formula  space group  case  theory  remark  result
diamond cubic Si  Fd-3m  V on Si's site, charge -1, 2 unpaired electrons, no free-carrier scattering, 1e20 defects/cm³  PBEsol (partly with r²SCAN force constants) + T-matrix and Boltzmann transport  the same calculation in r2SCAN missed its lab check on dopants that give free carriers; leaves out scattering by the defect's spin or reorientation; from a small supercell, whose images affect the defect strongly  average defect scattering rate of 1 THz phonons from mass contrast alone 0.023 ns⁻¹; average defect scattering rate of 1.5 THz phonons from mass contrast alone 0.13 ns⁻¹; average defect scattering rate of 2 THz phonons from mass contrast alone 0.55 ns⁻¹; average defect scattering rate of 3 THz phonons from mass contrast alone 12 ns⁻¹; average defect scattering rate of 4 THz phonons from mass contrast alone 28 ns⁻¹; average defect scattering rate of 6 THz phonons from mass contrast alone 17 ns⁻¹
sapphire (Al2O3)  -  P(Al), defects of charge +2 at 1 × 10²⁰ cm⁻³, no scattering by free electrons or holes  r²SCAN + T-matrix and Boltzmann transport  this method missed its lab check on dopants that give free carriers  average defect scattering rate of 2 THz phonons from mass contrast alone 0.0016 ns⁻¹; average defect scattering rate of 3 THz phonons from mass contrast alone 0.0088 ns⁻¹; average defect scattering rate of 4 THz phonons from mass contrast alone 0.032 ns⁻¹; average defect scattering rate of 6 THz phonons from mass contrast alone 0.28 ns⁻¹; average defect scattering rate of 8 THz phonons from mass contrast alone 1.7 ns⁻¹; average defect scattering rate of 12 THz phonons from mass contrast alone 2.3 ns⁻¹
zincblende Ge0.5Si0.5  F-43m, cubic  Zr(Si), ordered host, charge-neutral defect with zirconium relaxed off-center, defect density 1E20/cm³  HSE06 (partly with r²SCAN force constants) + T-matrix and Boltzmann transport  the same calculation in r2SCAN missed its lab check; from a small supercell, whose images affect the defect strongly; the real, disordered material conducts heat much less well  average defect scattering rate of 0.5 THz phonons from mass contrast alone 0.0073 ns⁻¹; average defect scattering rate of 1 THz phonons from mass contrast alone 0.14 ns⁻¹; average defect scattering rate of 1.5 THz phonons from mass contrast alone 0.94 ns⁻¹; average defect scattering rate of 2 THz phonons from mass contrast alone 5.7 ns⁻¹; average defect scattering rate of 3 THz phonons from mass contrast alone 38 ns⁻¹; average defect scattering rate of 4 THz phonons from mass contrast alone 17 ns⁻¹
wurtzite AlN  -  Si(N), defects of charge -1 at 1 × 10²⁰ cm⁻³, no scattering by free electrons or holes  HSE06 (partly with r²SCAN force constants) + T-matrix and Boltzmann transport  the same calculation in r2SCAN missed its lab check on dopants that give free carriers; the change in the bonds probably reaches beyond the atoms calculated  average defect scattering rate of 2 THz phonons from mass contrast alone 0.032 ns⁻¹; average defect scattering rate of 3 THz phonons from mass contrast alone 0.17 ns⁻¹; average defect scattering rate of 4 THz phonons from mass contrast alone 0.59 ns⁻¹; average defect scattering rate of 6 THz phonons from mass contrast alone 4.4 ns⁻¹; average defect scattering rate of 8 THz phonons from mass contrast alone 14 ns⁻¹; average defect scattering rate of 12 THz phonons from mass contrast alone 8.4 ns⁻¹
wurtzite ZnO  P6_3mc, hexagonal  Al(Zn), defects of charge +1 at 1 × 10²⁰ cm⁻³, no scattering by free electrons or holes  HSE06 (partly with r²SCAN force constants) + T-matrix and Boltzmann transport  the same calculation in r2SCAN missed its lab check on dopants that give free carriers  average defect scattering rate of 1.5 THz phonons from mass contrast alone 0.25 ns⁻¹; average defect scattering rate of 2 THz phonons from mass contrast alone 0.77 ns⁻¹; average defect scattering rate of 3 THz phonons from mass contrast alone 5.9 ns⁻¹; average defect scattering rate of 4 THz phonons from mass contrast alone 20 ns⁻¹
3C-SiC  F-43m  Cu on Si's site, neutral, 3 unpaired electrons, 1e20 defects/cm³  r²SCAN + T-matrix and Boltzmann transport  this method missed its lab check; leaves out scattering by the defect's spin or reorientation  average defect scattering rate of 2 THz phonons from mass contrast alone 0.12 ns⁻¹; average defect scattering rate of 3 THz phonons from mass contrast alone 0.72 ns⁻¹; average defect scattering rate of 4 THz phonons from mass contrast alone 3.1 ns⁻¹; average defect scattering rate of 6 THz phonons from mass contrast alone 47 ns⁻¹; average defect scattering rate of 8 THz phonons from mass contrast alone 120 ns⁻¹; average defect scattering rate of 12 THz phonons from mass contrast alone 46 ns⁻¹
beta-Ga2O3  -  N(O), 3-fold O site (bonded to 2 tetrahedral Ga), q = +1, off-site N, without phonon–carrier scattering, defect density 1e20 cm⁻³  HSE06 (partly with r²SCAN force constants) + T-matrix and Boltzmann transport  the same calculation in r2SCAN missed its lab check on dopants that give free carriers  average defect scattering rate of 1.5 THz phonons from mass contrast alone 0.00029 ns⁻¹; average defect scattering rate of 2 THz phonons from mass contrast alone 0.0010 ns⁻¹; average defect scattering rate of 3 THz phonons from mass contrast alone 0.0042 ns⁻¹; average defect scattering rate of 4 THz phonons from mass contrast alone 0.015 ns⁻¹; average defect scattering rate of 6 THz phonons from mass contrast alone 0.34 ns⁻¹
MgO  Fm-3m  B on Mg's site, neutral, 1 unpaired electron, B relaxed off the site, 1e20 defects/cm³  r²SCAN + T-matrix and Boltzmann transport  this method missed its lab check; leaves out scattering by the defect's spin or reorientation  average defect scattering rate of 2 THz phonons from mass contrast alone 0.026 ns⁻¹; average defect scattering rate of 3 THz phonons from mass contrast alone 0.13 ns⁻¹; average defect scattering rate of 4 THz phonons from mass contrast alone 0.43 ns⁻¹; average defect scattering rate of 6 THz phonons from mass contrast alone 2.2 ns⁻¹; average defect scattering rate of 8 THz phonons from mass contrast alone 8.9 ns⁻¹; average defect scattering rate of 12 THz phonons from mass contrast alone 15 ns⁻¹
zincblende GaAs  -  Sc(Ga), defect conc. 1E20/cm³, charge 0  HSE06 (partly with r²SCAN force constants) + T-matrix and Boltzmann transport  the same calculation in r2SCAN missed its lab check; from a small supercell, whose images affect the defect strongly  average defect scattering rate of 0.5 THz phonons from mass contrast alone 0.0013 ns⁻¹; average defect scattering rate of 1 THz phonons from mass contrast alone 0.024 ns⁻¹; average defect scattering rate of 1.5 THz phonons from mass contrast alone 0.17 ns⁻¹; average defect scattering rate of 2 THz phonons from mass contrast alone 1.2 ns⁻¹; average defect scattering rate of 3 THz phonons from mass contrast alone 7.3 ns⁻¹; average defect scattering rate of 4 THz phonons from mass contrast alone 1.2 ns⁻¹
ZnInGaO4  R3m  F on O's site, ordered model, (1 Ga + 3 Zn)-coordinated O site, charge +1, no free-carrier scattering, 1e20 defects/cm³  HSE06 (partly with r²SCAN force constants) + T-matrix and Boltzmann transport  the same calculation in r2SCAN missed its lab check on dopants that give free carriers; the real, disordered material conducts heat much less well  average defect scattering rate of 0.5 THz phonons from mass contrast alone 9.9e-06 ns⁻¹; average defect scattering rate of 1 THz phonons from mass contrast alone 0.00016 ns⁻¹; average defect scattering rate of 1.5 THz phonons from mass contrast alone 0.00078 ns⁻¹; average defect scattering rate of 2 THz phonons from mass contrast alone 0.0025 ns⁻¹; average defect scattering rate of 3 THz phonons from mass contrast alone 0.015 ns⁻¹; average defect scattering rate of 4 THz phonons from mass contrast alone 0.044 ns⁻¹
cubic BAs  -  Ga(B), defect conc. 1E20/cm³, charge 0  HSE06 (partly with r²SCAN force constants) + T-matrix and Boltzmann transport  the same calculation in r2SCAN missed its lab check  average defect scattering rate of 1.5 THz phonons from mass contrast alone 0.15 ns⁻¹; average defect scattering rate of 2 THz phonons from mass contrast alone 0.55 ns⁻¹; average defect scattering rate of 3 THz phonons from mass contrast alone 4.6 ns⁻¹; average defect scattering rate of 4 THz phonons from mass contrast alone 35 ns⁻¹; average defect scattering rate of 6 THz phonons from mass contrast alone 24 ns⁻¹; average defect scattering rate of 8 THz phonons from mass contrast alone 13 ns⁻¹
zincblende GaSb  F-43m, cubic  Ge(Ga), defects of charge +1 at 1 × 10²⁰ cm⁻³, no scattering by free electrons or holes  HSE06 (partly with r²SCAN force constants) + T-matrix and Boltzmann transport  the same calculation in r2SCAN missed its lab check on dopants that give free carriers; the change in the bonds probably reaches beyond the atoms calculated  average defect scattering rate of 0.5 THz phonons from mass contrast alone 2.9e-05 ns⁻¹; average defect scattering rate of 1 THz phonons from mass contrast alone 0.00067 ns⁻¹; average defect scattering rate of 1.5 THz phonons from mass contrast alone 0.011 ns⁻¹; average defect scattering rate of 2 THz phonons from mass contrast alone 0.048 ns⁻¹; average defect scattering rate of 3 THz phonons from mass contrast alone 0.0091 ns⁻¹